Calculated properties

Compound & Symmetry & System & Method & Density of states N(E) averaged over approximately E$_F$ ± 0.4 eV [states/eV per atom] \\
\hline
Hf$_2$ZrN$_2$ & R$\bar{3}$m, No. 166 & Ti$_\text{Zr}$, with 14.3% titanium & PBE & 0.442 \\
ordered Hf$_{0.4}$Ti$_{0.6}$C & R$\bar{3}$m, No. 166 & - & PBEsol & 0.170 \\